Calculated properties

When an ordered monolayer of the silanetriol C8H20O3Si (O-H* + R-Si(OH)3 → O-Si(OH)2R* + H2O, R = octyl) on Si(111), with one OH on each top Si atom (molecules packed at 3.13 per nm², 2 to a cell) is calculated with rev-vdW-DF2 (remark: not checked against measurements; the silanes aren't cross-linked), the energy of reaction per attached molecule starting from the unfunctionalised substrate and the gas (negative if downhill) is -1.64 eV and the areal reaction energy ΔE/A (uncoated surface and gas as reference, ΔE < 0 favorable) is -5.1 eV/nm².
We ran BEEF-vdW on rev-vdW-DF2 geometries on an ordered monolayer of the sulfonic acid C10H5F17O3S (R-SO3H → RSO3* + ½ H2, R = 1H,1H,2H,2H-perfluorodecyl) on clean Pt(111) (molecules packed at 3 per nm², 1 to a cell) (remark: not checked against measurements) and found that its energy of reaction per attached molecule starting from the unfunctionalised substrate and the gas (negative if downhill) is -0.80 eV and its bare-substrate work function is 5.92 eV.
We ran BEEF-vdW on rev-vdW-DF2 geometries on an ordered monolayer of the silanetriol C4H12O3Si (O-H* + R-Si(OH)3 → O-Si(OH)2R* + H2O, R = butyl) on hydroxylated monoclinic ZrO2(-111), with 4.5 bridging OH per nm² (2.25 molecules per nm², 1 per cell) (remark: not checked against measurements; the silanes aren't cross-linked; protons moved, so the layer isn't quite the equation's product; includes a rearrangement of the surface) and found that its energy of reaction per attached molecule starting from the unfunctionalised substrate and the gas (negative if downhill) is -1.38 eV.
We ran BEEF-vdW on rev-vdW-DF2 geometries on an ordered monolayer of the carboxylic acid C5H10O2 (R-COOH → RCOO* + ½ H2, R = butyl) on bare NiAl(110) (4.33 molecules per nm², 1 per cell) (remark: not checked against measurements) and found that its energy of reaction per attached molecule starting from the unfunctionalised substrate and the gas (negative if downhill) is -1.63 eV and its bare-substrate work function is 4.93 eV.
When an ordered monolayer of the carboxylic acid C13H23F3O2 (R-COOH → RCOO* + ½ H2, R = 12,12,12-trifluorododecyl) on bare W(110) (4.72 molecules per nm², 1 per cell) is calculated with r2SCAN+rVV10 on rev-vdW-DF2 geometries (remark: not checked against measurements; a carboxylate has bent over, and binds through its carbon too), the energy of reaction per attached molecule starting from the unfunctionalised substrate and the gas (negative if downhill) is -3.38 eV.
When an ordered monolayer of the thiol C12H10S (R-SH → RS* + H*, R = biphenyl-4-yl, H* on a surface anion) on bare rutile SnO2(110) (3.11 molecules per nm², 2 per cell) is calculated with optB88-vdW on rev-vdW-DF2 geometries (remark: not checked against measurements; sensitive to the slab's thickness), the energy of reaction per attached molecule starting from the unfunctionalised substrate and the gas (negative if downhill) is -2.65 eV.
We ran r2SCAN+rVV10 on rev-vdW-DF2 geometries on an ordered monolayer of the thiol C6HF5S (R-SH → RS* + H*, R = pentafluorophenyl, H* on a surface anion) on bare anatase TiO₂(101) slab (molecules packed at 2.58 per nm², 1 to a cell) (remark: not checked against measurements) and found that its energy of reaction per attached molecule starting from the unfunctionalised substrate and the gas (negative if downhill) is -1.34 eV.
When an ordered monolayer of the thiol C6HF5S (R-SH → RS* + H*, R = pentafluorophenyl, H* on a surface anion) on bare monoclinic HfO2(001) (2.53 molecules per nm², 2 per cell) is calculated with rev-vdW-DF2 (remark: not checked against measurements; the surface may rebuild to a lower form; includes a rearrangement of the surface), the energy of reaction per attached molecule starting from the unfunctionalised substrate and the gas (negative if downhill) is -1.92 eV and the areal reaction energy ΔE/A (uncoated surface and gas as reference, ΔE < 0 favorable) is -4.9 eV/nm².